{"formula": "gaseous Ru(C6H6)(chd)", "case": "name: (benzene)(1,3-cyclohexadiene)ruthenium", "xc": "G0W0@ωB97X-D3(BJ)//ωB97X-D3(BJ)", "remark": "not checked against measurements", "binding energy of occupied level 7, counted from the highest, with levels of like energy grouped [eV]": 10.6, "binding energy of occupied level 8, counted from the highest, with levels of like energy grouped [eV]": 11.3, "binding energy of occupied level 9, counted from the highest, with levels of like energy grouped [eV]": 12.0, "binding energy of occupied level 10, counted from the highest, with levels of like energy grouped [eV]": 12.7, "binding energy of occupied level 11, counted from the highest, with levels of like energy grouped [eV]": 13.1, "binding energy of occupied level 12, counted from the highest, with levels of like energy grouped [eV]": 13.2}
{"formula": "gaseous TaH2Cl3", "case": "name: trichlorodihydridotantalum", "xc": "G0W0@ωB97X-D3(BJ)//ωB97X-D3(BJ)", "remark": "not checked against measurements", "binding energy of occupied level 7, counted from the highest, with levels of like energy grouped [eV]": 14.3, "binding energy of occupied level 8, counted from the highest, with levels of like energy grouped [eV]": 14.8, "binding energy of occupied level 9, counted from the highest, with levels of like energy grouped [eV]": 25.0, "binding energy of occupied level 10, counted from the highest, with levels of like energy grouped [eV]": 25.5}
{"formula": "gaseous GeH3(OiPr)", "case": "name: isopropoxygermane", "xc": "G0W0@ωB97X-D3(BJ)//ωB97X-D3(BJ)", "binding energy of occupied level 7, counted from the highest, with levels of like energy grouped [eV]": 13.9, "binding energy of occupied level 8, counted from the highest, with levels of like energy grouped [eV]": 14.9, "binding energy of occupied level 9, counted from the highest, with levels of like energy grouped [eV]": 15.5, "binding energy of occupied level 10, counted from the highest, with levels of like energy grouped [eV]": 16.1, "binding energy of occupied level 11, counted from the highest, with levels of like energy grouped [eV]": 18.5, "binding energy of occupied level 12, counted from the highest, with levels of like energy grouped [eV]": 19.6}
{"formula": "gaseous La(OH)2", "case": "name: dihydroxolanthanum", "xc": "G0W0@ωB97X-D3(BJ)//ωB97X-D3(BJ)", "remark": "not checked against measurements", "binding energy of occupied level 7, counted from the highest, with levels of like energy grouped [eV]": 25.4, "binding energy of occupied level 8, counted from the highest, with levels of like energy grouped [eV]": 25.6, "binding energy of occupied level 9, counted from the highest, with levels of like energy grouped [eV]": 29.6}